MgSnGe$_2$O$_6$ [No. 146], ultrathin sheet, 3 layers
functional: rVV10
remark: doubtful
ionisation energy: 5.35 eV

GeI$_2$ (germanium(II) iodide) [No. 164], ultrathin sheet, 4 layers
functional: TASK
ionisation energy: 5.91 eV

InGeO$_3$ [No. 162], (10-10) surface plane, 13.9 Å film
functional: LDA
ionisation energy: 5.82 eV

ordered Cd$_{0.8}$Hg$_{0.2}$S$_{0.6}$Se$_{0.4}$ [No. 160], (010) surface plane, 6.3 Å film
functional: r2SCAN
ionisation energy: 5.93 eV

MgCuP [No. 189], (10-10) surface plane, 21.7 Å film
functional: r2SCAN+rVV10
ionisation energy: 2.97 eV

RbAuSeS$_2$ [No. 15], (001) surface plane, 13.7 Å film
functional: r2SCAN+D4
ionisation energy: 5.05 eV

Ni$_2$PtF$_8$ [No. 12], (110) surface plane, 10.8 Å film
functional: r2SCAN
remark: not the ground state
ionisation energy: 6.78 eV

MgCd$_2$S$_3$, thin film exposing the (10-10) face, about 10 Å thick ({211} on the underlying cubic axes)
functional: N12-SX
ionisation energy: 5.54 eV

ordered W$_{0.6}$Mo$_{0.4}$S$_{1.4}$Se$_{0.6}$ [No. 8], ultrathin sheet, 2 layers
functional: r2SCAN
remark: doubtful
ionisation energy: 4.88 eV

TaAsO5 [P4/n], (100) surface, 10.0 Å film
functional: r2SCAN
ionisation energy: 7.98 eV

CsZnAs [No. 12], (010) surface plane, 4.2 Å film
functional: r2SCAN+SOC
ionisation energy: 3.10 eV

α-PbO2 [Pbcn], (010) surface, 14.8 Å film
functional: HSE06
ionisation energy: 8.42 eV